Task: estimate the rMS-RPBEl result for the point defect Se_{O} (site 6 of 8) in triclinic V3GaO8 (space group No. 1) (1 out of 24).
Answer: total spin moment ms of the cell 6.001 Bohr magnetons